Simulation summary

(001) Cd surface [#139], 13.0 Å thick film / r2SCAN meta-GGA / work function: 3.78 eV; vs expt.: Cd (P63/mmc): work function = 4.11 eV (approximate, surface-state dependent, photoelectric effect)
(110) zinc blende NNb surface, 6.7 Å thick film / GGA-PBE / surface formation energy: 0.66 J/m^2
CGeSi2 [#26], neutral silicon-site vacancy (site 2 of 2), 32 atoms per supercell, pure elements as reference / GGA-PBEsol (remark: doubtful: it includes the strain energy of another functional's geometry) / E_form: 1.62 eV
In3GaSe2S2 [R3m], neutral In vacancy (next to 1 Ga and 3 S), 32-atom cell / PBE+D3(BJ) (remark: doubtful) / total spin moment per cell: 0.419 μB / largest single-site spin moment (m_max): 0.039 μB